DFT results

Q: What does DFT (r2SCAN) give for the (110) surface of Mg2NiAg [Fm-3m] (11.1 Å film)?
A: The mean nearest-neighbour distance is 2.678 Å, the vertical distance between the film's topmost and bottommost nuclei is 9.151 Å and the min. internuclear distance is 2.564 Å.

Q: What does DFT (r2SCAN) give for BaCaCdAsBi (110) [Cmc2_1, no. 36] (slab thickness = 8.9 Å)?
A: The mean nearest-neighbour distance is 2.904 Å, the vertical distance between the film's topmost and bottommost nuclei is 8.133 Å and the min. internuclear distance is 2.703 Å.

Task: estimate the hybrid DFT (HSE06) result for chalcopyrite MgSnSb2 (110) (slab thickness = 4.6 Å).
Answer: mean nearest-neighbour distance 2.738 Å, vertical distance between the film's topmost and bottommost nuclei 3.305 Å and min. internuclear distance 2.719 Å

Task: estimate the hybrid DFT (HSE06) result for Ba2SeTe (11-20) [R-3m, no. 166] (slab thickness = 14.3 Å).
Answer: mean nearest-neighbour distance 3.268 Å, vertical distance between the film's topmost and bottommost nuclei 12.30 Å and min. internuclear distance 3.175 Å

Q: What does DFT-PBEsol give for the (100) surface of U2SbN2 [I4/mmm] (7.6 Å film)?
A: The mean nearest-neighbour distance is 2.331 Å, the vertical distance between the film's topmost and bottommost nuclei is 5.492 Å and the min. internuclear distance is 2.185 Å.

Q: What does r²SCAN+rVV10 give for a 2D sheet of nickel niobium sulfide (NiNb2S6) [C2/m, no. 12] (2 ML)?
A: The mean nearest-neighbour distance is 2.318 Å, the separation of the outermost nuclei along the surface normal is 9.435 Å and the average layer-to-layer distance is 5.918 Å.

Task: estimate the DFT-PBEsol result for the (100) surface of Hf2Rh2Au [P4/mbm] (11.0 Å film).
Answer: mean nearest-neighbour distance 2.687 Å, vertical distance between the film's topmost and bottommost nuclei 10.02 Å and min. internuclear distance 2.604 Å

Q: What does hybrid DFT (HSE06) give for the (100) face of magnesium mercury zinc telluride (MgHg2Zn2Te5) [Imm2, no. 44] (slab thickness = 6.7 Å)?
A: The mean nearest-neighbour distance is 2.703 Å, the vertical distance between the film's topmost and bottommost nuclei is 5.064 Å and the min. internuclear distance is 2.619 Å.

Task: estimate the DFT (r2SCAN) result for the (101) face of Zr4NbGa3 intermetallic [I4/mcm, no. 140] (slab thickness = 7.0 Å).
Answer: mean nearest-neighbour distance 2.757 Å, vertical distance between the film's topmost and bottommost nuclei 5.826 Å and min. internuclear distance 2.512 Å

Task: estimate the hybrid DFT (HSE06) result for NiAs-type barium oxide (11-20) (slab thickness = 15.0 Å).
Answer: mean nearest-neighbour distance 2.596 Å, vertical distance between the film's topmost and bottommost nuclei 13.32 Å and min. internuclear distance 2.500 Å

Task: estimate the hybrid DFT (HSE06) result for RbAuSeS2 (100) [C2/c, no. 15] (slab thickness = 12.1 Å).
Answer: mean nearest-neighbour distance 2.461 Å and min. internuclear distance 2.201 Å

Q: What does DFT-PBEsol give for the (100) surface of SmTiGe [I4/mmm] (6.0 Å film)?
A: The mean nearest-neighbour distance is 2.769 Å, the vertical distance between the film's topmost and bottommost nuclei is 4.255 Å and the min. internuclear distance is 2.600 Å.

Q: What does DFT (r2SCAN) give for the (11-20) face of Co5Pd3 intermetallic [R3m, no. 160] (slab thickness = 6.5 Å)?
A: The mean nearest-neighbour distance is 2.413 Å, the vertical distance between the film's topmost and bottommost nuclei is 5.548 Å and the min. internuclear distance is 2.266 Å.

Q: What does DFT (r2SCAN) give for the (110) face of Ir4RhAl5 intermetallic [P4/mmm, no. 123] (slab thickness = 4.2 Å)?
A: The mean nearest-neighbour distance is 2.557 Å, the vertical distance between the film's topmost and bottommost nuclei is 2.167 Å and the min. internuclear distance is 2.537 Å.

Task: estimate the DFT (r2SCAN) result for the (100) surface of Ti2Nb5Mo [I4/mmm] (4.6 Å film).
Answer: mean nearest-neighbour distance 2.620 Å, vertical distance between the film's topmost and bottommost nuclei 2.400 Å and min. internuclear distance 2.570 Å

Task: estimate the hybrid DFT (HSE06) result for NiGeO3 (0001) [R-3, no. 148] (slab thickness = 18.2 Å).
Answer: mean nearest-neighbour distance 1.887 Å, vertical distance between the film's topmost and bottommost nuclei 16.82 Å and min. internuclear distance 1.848 Å